Computed values

hexagonal bismuth lead oxide (BiPbO<sub>2</sub>) (space group #194) by MACE-MPA-0 (machine-learned potential) -> G<sub>H</sub> 27.15 GPa, VRH-averaged elastic modulus E 72.11 GPa, stiffness matrix element C11 84.58 GPa, stiffness matrix element C12 42.47 GPa, stiffness matrix element C13 52.63 GPa, stiffness matrix element C33 229.2 GPa
trigonal barium hafnium zirconium selenide (Ba<sub>2</sub>HfZrSe<sub>6</sub>) (space group #164) by RPBE (remark: doubtful: it includes the strain energy of another functional's geometry) -> E<sub>form</sub> -1.54 eV atom⁻¹
15R-zinc(II) sulfide (space group #160), -3% equibiaxial strain in (0001), other strain components zero by GGA-PBE -> ⟨d<sub>NN</sub>⟩ 2.308 Å, shortest Zn nearest-neighbour distance 2.308 Å, maximum first-shell bond length around zinc 2.324 Å
tetragonal Ti-Nb-Co compound TiNbCo<sub>6</sub> (space group #123), ε<sub>biax</sub> = +0.75% in the (001) plane by GGA-PBEsol -> computed band gap 0.00 eV